{"formula": "As₂La₄SbSe", "sg": "P2/m, no. 10", "xc": "r2SCAN+rVV10", "nearest-neighbour La–As distance [Å]": 3.06, "nearest-neighbour La–Se distance [Å]": 3.15, "nearest-neighbour La–Sb distance [Å]": 3.18}
{"formula": "Dy₃Rb₃S₈Te", "sg": "R-3m, no. 166", "xc": "r2SCAN+rVV10", "nearest-neighbour Te–S distance [Å]": 2.68, "nearest-neighbour Dy–S distance [Å]": 2.74, "nearest-neighbour Rb–S distance [Å]": 3.31}
{"formula": "AgNpSe₃Tl", "sg": "Cmcm, no. 63", "xc": "r2SCAN+rVV10", "nearest-neighbour Ag–Se distance [Å]": 2.59, "nearest-neighbour Np–Se distance [Å]": 2.85, "nearest-neighbour Tl–Se distance [Å]": 3.26}
{"formula": "CaO₂V", "sg": "R-3m, no. 166", "xc": "r2SCAN+U", "nearest-neighbour V–O distance [Å]": 2.20, "nearest-neighbour Ca–O distance [Å]": 2.33}
{"formula": "AlBa₃Ge₂In", "sg": "Imm2, no. 44", "xc": "r2SCAN", "nearest-neighbour Al–Ge distance [Å]": 2.61, "nearest-neighbour In–Al distance [Å]": 2.68, "nearest-neighbour In–Ge distance [Å]": 2.73, "nearest-neighbour Ba–Al distance [Å]": 3.50, "nearest-neighbour Ba–Ge distance [Å]": 3.52, "nearest-neighbour Ba–In distance [Å]": 3.58}
{"formula": "AgGa₂Mg", "sg": "I4/mmm, no. 139", "xc": "r2SCAN", "nearest-neighbour Ag–Ga distance [Å]": 2.84, "nearest-neighbour spacing d(Ga–Ga) [Å]": 2.91, "nearest-neighbour Mg–Ga distance [Å]": 2.91}
{"formula": "HLi₂PSe₄", "sg": "Pmn2₁, no. 31", "xc": "r2SCAN", "nearest-neighbour H–Se distance [Å]": 1.47, "nearest-neighbour P–Se distance [Å]": 2.17, "nearest-neighbour Li–Se distance [Å]": 2.52}
{"formula": "AgMg3(CO3)4", "sg": "C2", "xc": "r2SCAN", "nearest-neighbour C–O distance [Å]": 1.26, "nearest-neighbour Mg–O distance [Å]": 2.02, "nearest-neighbour Ag–O distance [Å]": 2.27}
{"formula": "AgCuLaY", "sg": "F-43m, no. 216", "xc": "r2SCAN", "nearest-neighbour La–Ag distance [Å]": 3.16, "nearest-neighbour La–Cu distance [Å]": 3.16, "nearest-neighbour Y–Cu distance [Å]": 3.16}
{"formula": "Hf2ON2", "sg": "P2/c", "xc": "r2SCAN", "nearest-neighbour Hf–N distance [Å]": 2.05, "nearest-neighbour Hf–O distance [Å]": 2.11}
{"formula": "BaRb₂Sn₂Te₄", "sg": "C2/m, no. 12", "xc": "r2SCAN+rVV10", "nearest-neighbour Sn–Te distance [Å]": 2.85, "nearest-neighbour Ba–Te distance [Å]": 3.42, "nearest-neighbour Rb–Sn distance [Å]": 3.69}
{"formula": "Rb3Pm2HoTe6", "sg": "C2/m", "xc": "r2SCAN+rVV10", "nearest-neighbour Ho–Te distance [Å]": 3.09, "nearest-neighbour Pm–Te distance [Å]": 3.16, "nearest-neighbour Rb–Te distance [Å]": 3.60}